Simulation summary

## ZrCd3 in Pm-3m, neutral Cd-on-Zr antisite, 32-atom cell, Cd-rich
LDA results
remark: doubtful: it includes the strain energy of another functional's geometry
ΔE<sub>f</sub>: 0.43 eV